Computed values

* SiO₂ in Pna2₁, (100) surface plane, thickness t = 10.2 Å: LDA electron affinity χ 4.9 eV [lab value: SiO2 (phase not stated): electron affinity = 0.9 eV]
* K2PdAs2 in Cmcm, (100) surface, 6.6 Å film: PBE electron affinity χ 1.3 eV
* GeSi3 in Pmma, (110) surface, 4.1 Å film, hydrogen-capped: HSE06@PBE electron affinity χ 2.8 eV
* Li₂HOI in Pnma, (001) surface plane, thickness t = 6.5 Å: PBE+D4 electron affinity χ 1.9 eV